DFT results

- α-In2Se3-type monolayer of Al2Se3 in its polar form, the polar form is taken with its fourfold metal below and sixfold above, in an applied vertical field D/ε0, positive upward, atoms held fixed, steps are vacuum above minus below, without the applied field's own drop: r2SCAN+rVV10 (remark: not checked against measurements) potential step at an applied field of -2 V/nm -3513.4 mV, potential step at an applied field of -1 V/nm -2730.9 mV, potential step at an applied field of -0.4 V/nm -2261.4 mV, potential step at an applied field of 0 V/nm -1948.2 mV, potential step at an applied field of 0.4 V/nm -1635.0 mV, potential step at an applied field of 1 V/nm -1164.8 mV